Simulation summary

compound  symmetry  method  reflectivity at 450 nm [%]  reflectivity at 550 nm [%]  reflectivity at 633 nm [%]  reflectivity at 650 nm [%]
hexagonal zirconium titanium arsenide Zr₆TiAs₂  P6̄2m, #189  r2SCAN  47  60  60  60
tetragonal niobium arsenide Nb₃As  P4₂/n, #86  r2SCAN  54  57  58  58
orthorhombic Ca₃YIn₂ intermetallic  Pmc2₁, #26  r2SCAN  51  55  55  54
CuAgAu4  C2/m  r2SCAN  46  63  81  85
Hf2GeP  P63/mmc  r2SCAN  50  53  48  47
Co3Ni4  I4/mmm  r2SCAN  67  64  65  66
monoclinic ScMgAu₆ intermetallic  C2/m, #12  r2SCAN  53  60  63  63
monoclinic La₈NiAu₂ intermetallic  C2/m, #12  r2SCAN  62  66  66  66